DFT results

## methylated amorphous SiO2 with 2.8 Si-CH3/nm² and 1.4 OH/nm² (model of SiOCH), reaction O-H* + Ru(EtCp)2 → O-Ru(EtCp)* + EtCpH (Ru(EtCp)2 = bis(ethylcyclopentadienyl)ruthenium) at a full inhibitor layer of bis(dimethylamino)dimethylsilane (bound by SiMe2(NMe2)2 + H* → SiC4H12N* + C2H7N; 0.7 per nm²), simulation cell cross-section 1.45 nm²
HSE06-D3(BJ)//r²SCAN+rVV10 results
remark: not checked against measurements; an unconfirmed saddle; one patch of a glass that a learned potential made; the slab may have a lower form
transition-state energy referenced to the reactants at infinite separation: 1.80 eV
activation barrier relative to the adsorbed state: 2.67 eV
transition-state energy difference between the inhibited and uninhibited surfaces (inhibited − uninhibited, each at its best site): 0.56 eV

## Cu (111), bare, reaction C3H7Cl2Si* + H2 → C3H8Cl2Si + H* at a full inhibitor layer of trichloro(propyl)silane (bound by Si(nPr)Cl3 → SiC3H7Cl2* + Cl*; 2.0 per nm²), simulation cell cross-section 1.48 nm²
r²SCAN+rVV10 results
remark: this method missed its lab check on layers' densities and losses
transition-state energy referenced to the reactants at infinite separation: 0.51 eV
highest barrier measured from an on-path minimum: 0.61 eV
energy of the adsorbed products relative to the separated reactants: 0.06 eV
energy of the separated products relative to the separated reactants: 0.99 eV
energy cost of desorbing the volatile by-product: 0.92 eV

## Ru (0001), bare, reaction [C6H17NSi2]H* + Ru(EtCp)2 → [C6H17NSi2]Ru(EtCp)* + EtCpH (Ru(EtCp)2 = bis(ethylcyclopentadienyl)ruthenium) at a full inhibitor layer of hexamethyldisilazane (bound by SiMe3(NHSiMe3) → Si2C6H18N* + ½ H2; 1.9 per nm²), simulation cell cross-section 1.57 nm²
rev-vdW-DF2//r²SCAN+rVV10 results
remark: not checked against measurements
transition-state energy referenced to the reactants at infinite separation: 2.33 eV
activation barrier relative to the adsorbed state: 2.95 eV
energy of the adsorbed products relative to the separated reactants: 1.64 eV
energy of the separated products relative to the separated reactants: 2.55 eV

## W (110), bare, reaction Ru(tmm)(CO)3 → C7H5O3Ru* + H* (by C-H scission; Ru(tmm)(CO)3 = tricarbonyl(trimethylenemethane)ruthenium) at a full inhibitor layer of aniline (bound by aniline → C6H6N* + ½ H2; 2.0 per nm²), simulation cell cross-section 1.48 nm²
optB88-vdW//r²SCAN+rVV10 results
remark: not checked against measurements
transition-state energy referenced to the reactants at infinite separation: -0.86 eV
activation barrier relative to the adsorbed state: 3.46 eV
transition-state energy difference between the inhibited and uninhibited surfaces (inhibited − uninhibited, each at its best site): 3.73 eV

## amorphous Si3N4, surface groups: 4.3 NH2/nm² + 4.3 NH/nm², reaction [C5H8O2]H* + RuO4 → [C5H8O2]ORuO2(OH)* at a full inhibitor layer of pivalic acid (bound by tBuCOOH + NH2* → C5H9O2* + NH3; 3.4 per nm²), less one molecule per cell,, simulation cell cross-section 1.16 nm²
r²SCAN+rVV10 results
remark: not checked against measurements; an unconfirmed saddle; its edge-sharing tetrahedra may be unusually reactive; one patch of a glass that a learned potential made; the slab has a lower form
transition-state energy referenced to the reactants at infinite separation: 0.54 eV
activation barrier relative to the adsorbed state: 1.29 eV

## TiN (100), bare, reaction Ru(EtCp)(dmpd) → Ru(EtCp)* + dmpd* (Ru(EtCp)(dmpd) = (2,4-dimethylpentadienyl)(ethylcyclopentadienyl)ruthenium) at a full inhibitor layer of acetylacetone (enol) (bound by Hacac → C5H7O2* + ½ H2; 3.4 per nm²), simulation cell cross-section 1.78 nm²
rev-vdW-DF2//r²SCAN+rVV10 results
remark: not checked against measurements; a surface atom is drawn up, over an unknown barrier; from a constrained structure, not a true saddle; its electronic state is in doubt
transition-state energy referenced to the reactants at infinite separation: 6.72 eV
activation barrier relative to the adsorbed state: 7.23 eV
transition-state energy difference between the inhibited and uninhibited surfaces (inhibited − uninhibited, each at its best site): 6.34 eV

## amorphous HfO2 with 6.7 OH per nm², reaction O-H* + MoO2Cl2 → O-MoO2Cl* + HCl at a full inhibitor layer of butylphosphonic acid (bound by BuPO3H2 + OH* → PC4H10O3* + H2O; 3.3 per nm²), 1.19 nm² cell
HSE06-D3(BJ)//r²SCAN+rVV10 results
remark: not checked against measurements; one patch of a glass that a learned potential made
transition-state energy referenced to the reactants at infinite separation: 0.05 eV
activation barrier relative to the adsorbed state: 0.87 eV
transition-state energy difference between the inhibited and uninhibited surfaces (inhibited − uninhibited, each at its best site): 1.20 eV
energy of the adsorbed products relative to the separated reactants: -0.12 eV
energy of the separated products relative to the separated reactants: -0.10 eV

## hydrogenated amorphous silicon carbonitride (SiCN:H) with 39% H (modelled as Si36N22C28H54), reaction Si-CH3 + H2S → Si-SH + CH4 of one molecule with one Si-CH3 bond, lowest found in a search over such bonds
PBE0-D3(BJ) on r²SCAN+rVV10 geometries results
remark: barely checked against measurements; the glass is a bond-switching model; probably about 0.2 eV too low, to judge by coupled cluster on molecules; a higher saddle may lie on the way
transition-state energy relative to the gas-phase molecule and pristine glass: 1.32 eV

## amorphous Al2O3 film surface with an areal OH density of 7.2/nm², reaction O-H* + MoO2Cl2 → O-MoO2Cl* + HCl at a full inhibitor layer of ethanol (bound by EtOH + OH* → C2H5O* + H2O; 5.4 per nm²), simulation cell cross-section 1.11 nm²
optB88-vdW//r²SCAN+rVV10 results
remark: not checked against measurements; one patch of a glass that a learned potential made; the slab has a lower form
transition-state energy referenced to the reactants at infinite separation: -0.30 eV
activation barrier relative to the adsorbed state: 0.61 eV
energy of the adsorbed products relative to the separated reactants: -0.37 eV
energy of the separated products relative to the separated reactants: -0.58 eV

## hydroxylated monoclinic ZrO2(-111), with 4.5 bridging OH per nm², reaction O-H* + Ru(tmm)(CO)3 → O-Ru(CO)3(tmm·H)* (Ru(tmm)(CO)3 = tricarbonyl(trimethylenemethane)ruthenium) at a full inhibitor layer of (dimethylamino)trimethylsilane (bound by SiMe3(NMe2) + H* → SiC3H9* + C2H7N; 3.0 per nm²), less one molecule per cell,, 1.33 nm² cell
HSE06-D3(BJ)//r²SCAN+rVV10 results
remark: not checked against measurements
transition-state energy referenced to the reactants at infinite separation: 0.43 eV
activation barrier relative to the adsorbed state: 1.30 eV
transition-state energy difference between the inhibited and uninhibited surfaces (inhibited − uninhibited, each at its best site): 0.24 eV
energy of the adsorbed products relative to the separated reactants: -0.03 eV

## Zn2SiO4 in non-crystalline form, reaction Zn-O + H2O → Zn-OH + H-O of one molecule with one Zn-O bond, one representative scissile bond (1.96 Å), attacked Zn centre bound to 4 O, leaving-group O bound to 1 Si and 2 Zn at 113° and 121° to the scissile bond
PBE0-D3(BJ) on r²SCAN+rVV10 geometries results
remark: barely checked against measurements; a learned potential made the glass; other bonds change too; probably about 0.2 eV too low, to judge by coupled cluster on molecules; the search is unsure in glasses with a metal
transition-state energy relative to the gas-phase molecule and pristine glass: 0.80 eV
E_act with respect to the molecule's most favorable state next to the bond: 1.09 eV